a-SiO₂ (4.1 OH/nm²), reaction O-H* + Ru(C6H6)(chd) → O-Ru(chd)(C6H6·H)* (Ru(C6H6)(chd) = (benzene)(1,3-cyclohexadiene)ruthenium), 1.45 nm² supercell / r2SCAN+rVV10 (remark: one patch of a glass that a learned potential made; the slab has a lower form) / H-C distance at the transition state (a bond that the reaction forms) 1.39 Å / Ru-O distance at the transition state (a bond that the reaction forms) 2.26 Å / O-H distance at the transition state (a bond that the reaction breaks) 1.24 Å / lower bound on the transition state's imaginary frequency 1169 cm-1
formation of the GeH₂(NiPr₂)⁺/H⁻ ion pair in electron collisions with free GeH₃(NiPr₂) molecules / PBE0-D3(BJ)//ωB97X-D3(BJ) (remark: not checked against measurements) / thermochemical threshold energy at 0 K 8.79 eV
Mo(110) with adsorbed MoOCl₄ and no other surface species or termination layer, coverage 0.89 per nm², reacted: split into MoOCl (on Mo) and 3 × Cl (on Mo), 3 Mo-Cl bonds opened / r2SCAN+rVV10 / shortest bond from adsorbate Mo to surface Mo 2.37 Å / shortest bond from adsorbate Cl to surface Mo 2.49 Å / shortest bond from adsorbate O to surface Mo 2.11 Å
N occupying the oxygen site in a-InGaZnO₄, E_F = E_C, μ = ½E(N₂) and ½E(O₂), site with original d(O–Ga) = 1.86 Å, d(O–Zn) = 1.97 Å, d(O–In) = 2.21 Å / DFT-HSE06 (remark: a learned potential made the glass; not checked against measurements, and a related check on crystals missed; a single hole may be bound too weakly; one site in one model) / formation energy (charge 0) 4.77 eV
bare Ir(111), MoCl5 adsorbed, 1.02 nm² cell / r2SCAN+rVV10 / molecular adsorption energy (negative if bound) -4.16 eV
β-Si3N4 (P63/m), Mn on Si's site, charge -2, 5 unpaired electrons, no free-carrier scattering, 1e20 defects/cm³, 300 K, relaxation-time approximation / HSE06 (partly with r2SCAN force constants) + T-matrix and Boltzmann transport (remark: the same calculation in r2SCAN missed its lab check on dopants that give free carriers; the defect's scattering is probably a little low; leaves out scattering by the defect's spin or reorientation; may not be converged in the phonon mesh; this method makes the pure crystal's conductivity far too high) / phonon frequency (below which 50% of the heat is carried) 2.6 THz / phonon mean free path (below which 50% of the heat is carried) 520 nm
the gas-phase dissociation AlMe(NHMe)⁺ → AlMe + NHMe⁺ (rearranged) / ωB97M-V//ωB97X-D3(BJ) (remark: not checked against measurements) / dissociation energy at 0 K 2.28 eV
an isolated pair of neutral He and Au atoms, lowest electronic state found, relative to the separate atoms / scalar-relativistic ωB97M-V (remark: not checked against measurements) / interaction energy (0.35 Å apart) 717.9 eV / interaction energy (0.4 Å apart) 506.3 eV / interaction energy (0.45 Å apart) 363.5 eV / interaction energy (0.5 Å apart) 265.4 eV / interaction energy (0.6 Å apart) 147.9 eV / interaction energy (0.7 Å apart) 86.55 eV
bare Cu(111), reaction [C2H3O2]* + HfCl4 → Cl* + [C2H3O2]HfCl3* at a full inhibitor layer of acetic acid (bound by AcOH → C2H3O2* + ½ H2; 6.7 per nm²), 1.48 nm² cell, gas at 10 Pa / transition-state theory on rev-vdW-DF2//r2SCAN+rVV10 (remark: not checked against measurements; the product can fall back, so it assumes a further step that takes 1 s; with estimated vibrations) / log10 of the net rate per site in s⁻¹, ignoring competing reactions (150 °C) -1.4 / log10 of the net rate per site in s⁻¹, ignoring competing reactions (250 °C) -3.5 / log10 of the net rate per site in s⁻¹, ignoring competing reactions (350 °C) -4.8
Ru(0001), with a quarter layer of O in hcp hollows (2×2), etch step *Ru + *OH + HCl(g) → *Ru-Cl + H2O(g) (HCl turning OH into H2O; once the site has reacted with 1 HCl), 1.01 nm² surface cell / rev-vdW-DF2//r2SCAN+rVV10 (remark: not checked against measurements; a better way to the gas may need less) / desorption energy of the gaseous product 0.26 eV
W(CO)₆ on am-HfO₂ with a surface OH concentration of 6.7×10¹⁴ cm⁻², molecularly adsorbed at 0.84 per nm² / rev-vdW-DF2//r2SCAN+rVV10 (remark: not checked against measurements; one small patch, and a learned potential made the glass) / adsorption energy (negative if bound) -0.57 eV
CH₄* → CH₃* + H* on Rh(111) precovered with 7.9 × 10¹⁴ CH₃ cm⁻², surface cell area 1.01 nm² / RPBE//rev-vdW-DF2 (remark: the barrier may be too high, as the path starts above the reactants' lowest state; the layer rearranges into a higher form than its reference, and a lower one may exist; the search may have missed a lower arrangement of the layer) / activation barrier from the adsorbed reactant 2.21 eV / energy of the transition state relative to the gas-phase reactant 2.25 eV / energy of the transition state less that on the clean surface, both relative to the gas 1.22 eV
Si–O bond cleavage in Si(OSiH₃)₃-OH (a cluster model of SiO₂) by aqueous F⁻ in the presence of NH₄⁺, associative route in 1 M pre-associated etchant with 3 extra explicit solvent waters / ωB97M-V/SMD//B3LYP-D4 (remark: this method missed its lab check) / electronic energy of the reactant complex relative to the separated reactants -49.9 kJ/mol / electronic energy of the first transition state relative to the separated reactants (Si-F forms) -35.6 kJ/mol / electronic energy of the first intermediate relative to the separated reactants (adduct) -56.6 kJ/mol / electronic energy of the second intermediate relative to the separated reactants (adduct) -15.6 kJ/mol / electronic energy of the third transition state relative to the separated reactants (Si-O breaks) -1.9 kJ/mol / electronic energy of the product complex relative to the separated reactants -55.8 kJ/mol
gas-phase electron-impact dissociative ionization e + SO₂ → SO⁺ + O + 2e / PBE0-D3(BJ)//ωB97X-D3(BJ) (remark: not checked against measurements) / thermochemical threshold energy at 0 K 15.84 eV
wurtzite ZnO, Nᵢ defect, charge +2, spin 1/2, about Cs symmetry, nucleus: O with 1 N at 1.36 Å and 1 Zn at 2.04 Å, 1.36 Å from the atom with the most spin / DFT-HSE06 (remark: this charge is never the stable one) / principal ¹⁷O hyperfine value (smallest in size) 6.46 MHz / principal ¹⁷O hyperfine value (middle in size) 9.71 MHz / principal ¹⁷O hyperfine value (largest in size) -68.0 MHz / core-polarization part of the isotropic ¹⁷O hyperfine coupling 18.8 MHz
an adlayer of PF3 on Si-terminated PtSi(011) (axes b < a < c), 1.58 nm² cell / RPBE//rev-vdW-DF2 (remark: not checked against measurements) / mean adsorption energy per adsorbate (negative if bound) (0.6 per nm²) 0.21 eV / mean adsorption energy per adsorbate (negative if bound) (5.1 per nm²) 0.12 eV